Calculated properties

| crystal | symmetry | system | functional | remark | result |
|---|---|---|---|---|---|
| WMo2NbSe8 (tungsten molybdenum niobium selenide) | No. 187 | - | PBE+D3(BJ) | - | near-Fermi-level density of states (DOS, window half-width ≈ 0.4 eV) 0.218 states/eV per atom |
| Pb11Si (lead silicide) | No. 1 | - | GGA-PBEsol | doubtful | near-Fermi-level density of states (DOS, window half-width ≈ 0.4 eV) 0.427 states/eV per atom |
| HfW3Mo2N6 | P-3m1 | - | GGA-PBE | - | near-Fermi-level density of states (DOS, window half-width ≈ 0.4 eV) 0.389 states/eV per atom |
| Ta3VSe8 (tantalum vanadium selenide) | No. 156 | - | GGA-PBEsol | - | near-Fermi-level density of states (DOS, window half-width ≈ 0.4 eV) 0.618 states/eV per atom; near-EF spin polarization -7.80 %; largest local spin magnetic moment μ_spin 0.810 μB |
| W4GaS8 (tungsten gallium sulfide) | No. 216 | - | r2SCAN+rVV10 | doubtful: the average over energy may be far from the value at the Fermi level itself, and can even change the other way | near-Fermi-level density of states (DOS, window half-width ≈ 0.4 eV) 0.374 states/eV per atom |
| GeBiSbTe4 | No. 12 | +2% (001) biaxial strain | GGA-PBE | doubtful: the average over energy may be far from the value at the Fermi level itself, and can even change the other way | near-Fermi-level density of states (DOS, window half-width ≈ 0.4 eV) 0.444 states/eV per atom |
| WPO5 | Pnma | - | GGA-PBE | doubtful | near-Fermi-level density of states (DOS, window half-width ≈ 0.4 eV) 0.369 states/eV per atom |
| intermetallic Co3Pd | No. 44 | AFM, alternating (100) planes | GGA-PBEsol | - | near-Fermi-level density of states (DOS, window half-width ≈ 0.4 eV) 1.773 states/eV per atom; largest local spin magnetic moment μ_spin 1.850 μB |
| Co2WReO8 | P2 | - | GGA-PBE | - | near-Fermi-level density of states (DOS, window half-width ≈ 0.4 eV) 0.498 states/eV per atom; near-EF spin polarization -95.29 %; largest local spin magnetic moment μ_spin 2.386 μB |
| Ni3GeSi2 | No. 6 | - | r²SCAN | - | near-Fermi-level density of states (DOS, window half-width ≈ 0.4 eV) 0.294 states/eV per atom |
| BaZrCo2Zn8 | P-6m2 | no spin | GGA-PBE | - | near-Fermi-level density of states (DOS, window half-width ≈ 0.4 eV) 0.817 states/eV per atom; E − E(FM start) 28.08 meV per Co atom |
| ordered W0.5Mo0.5Al5 | No. 149 | -0.5% [11-20] uniaxial strain | GGA-PBE | - | near-Fermi-level density of states (DOS, window half-width ≈ 0.4 eV) 0.186 states/eV per atom; total energy per atom referenced to zero strain 0.284 meV/atom; uniaxial normal stress (compression negative) -1.131 GPa |
| intermetallic WFe2Al | No. 139 | - | GGA-PBE | - | near-Fermi-level density of states (DOS, window half-width ≈ 0.4 eV) 0.555 states/eV per atom; largest local spin magnetic moment μ_spin 1.066 μB; Voigt–Reuss–Hill shear modulus 115.6 GPa; isotropic Young's modulus in the Voigt–Reuss–Hill (VRH) scheme 295.0 GPa; maximum zone-centre vibrational frequency of the computational cell 357.1 cm-1; Hill-averaged Poisson ratio 0.276 |
| Hf2Si4CGe5 | P3m1 | - | GGA-PBEsol | - | near-Fermi-level density of states (DOS, window half-width ≈ 0.4 eV) 0.548 states/eV per atom |
| Re2MoO9 (rhenium molybdenum oxide) | No. 123 | +4.5% (110) biaxial strain | DFT-LDA | - | near-Fermi-level density of states (DOS, window half-width ≈ 0.4 eV) 0.186 states/eV per atom; average of the two in-plane principal stresses (tension taken as positive) 17.10 GPa |
| FeSb3 | Im-3 | - | GGA-PBE | - | near-Fermi-level density of states (DOS, window half-width ≈ 0.4 eV) 0.688 states/eV per atom; near-EF spin polarization -70.05 %; largest local spin magnetic moment μ_spin 1.056 μB |
| barium iron niobate | No. 123 | ferromagnetic configuration | GGA-PBE | - | near-Fermi-level density of states (DOS, window half-width ≈ 0.4 eV) 0.204 states/eV per atom; near-EF spin polarization -42.47 %; largest local spin magnetic moment μ_spin 3.518 μB |
| NiMoAl10 | P312 | -1% biaxial strain in the (0001) plane | GGA-PBE | - | near-Fermi-level density of states (DOS, window half-width ≈ 0.4 eV) 0.495 states/eV per atom; total energy per atom referenced to zero strain 1.445 meV/atom; average of the two in-plane principal stresses (tension taken as positive) -1.612 GPa |
| ordered NbWS3.5Se0.5 | No. 6 | -1.2% [100] uniaxial strain | DFT-LDA | doubtful | near-Fermi-level density of states (DOS, window half-width ≈ 0.4 eV) 0.454 states/eV per atom |
| intermetallic YBi2 | No. 64 | sheared by +5.4% between the [001] and [100] axes | GGA-PBEsol | - | near-Fermi-level density of states (DOS, window half-width ≈ 0.4 eV) 0.441 states/eV per atom; total energy per atom referenced to zero strain 1.095 meV/atom; tangential stress 0.130 GPa |
| Ta7CrN8 (tantalum chromium nitride) | No. 164 | - | GGA-PBE | - | near-Fermi-level density of states (DOS, window half-width ≈ 0.4 eV) 0.362 states/eV per atom |
| FeNiB2 | I41md | - | DFT-LDA | - | near-Fermi-level density of states (DOS, window half-width ≈ 0.4 eV) 0.523 states/eV per atom; near-EF spin polarization -40.47 %; largest local spin magnetic moment μ_spin 0.797 μB |
| intermetallic VFe6Co5 | No. 65 | sheared by +6.75% between the [100] and [010] axes | optB88-vdW | doubtful | near-Fermi-level density of states (DOS, window half-width ≈ 0.4 eV) 0.910 states/eV per atom; near-EF spin polarization -49.37 %; largest local spin magnetic moment μ_spin 2.709 μB |
| Ag2Cu7Sn2Sb (silver copper tin antimonide) | No. 156 | - | WC | - | near-Fermi-level density of states (DOS, window half-width ≈ 0.4 eV) 0.222 states/eV per atom |